Computed values

| Compound | Symmetry | Case | Method | Remark | Highest optical phonon frequency at Γ [cm^-1] |
|---|---|---|---|---|---|
| ordered Ge0.5Si0.5O2 | Cmmm | at 8 GPa | PBEsol | without LO-TO splitting | 909 |
| InGa6AlN8 | P-42m | - | r2SCAN | without LO-TO splitting | 743 |